Calculated properties

crystal; symmetry; case; theory; theoretical bandgap energy [eV]
NiAlGe; F-43m; at 16 GPa; r2SCAN; 0.0